Calculated properties

r²SCAN predicts that AsGa [F-43m] (uniaxial tension along [111] superimposed on a constant hydrostatic pressure of 8 GPa, other stress components relaxed, stress and strain relative to the hydrostatic state) has a length of the most stretched Ga–As bond at 12.5% tensile strain of 2.581 Å, a length of the most stretched Ga–As bond at 15% tensile strain of 2.631 Å, a length of the most stretched Ga–As bond at 17.5% tensile strain of 2.703 Å, a length of the most stretched Ga–As bond at 20% tensile strain of 2.785 Å, a length of the most stretched Ga–As bond at 21.4% tensile strain of 2.829 Å and a length of the most stretched Ga–As bond at 22.5% tensile strain of 2.866 Å.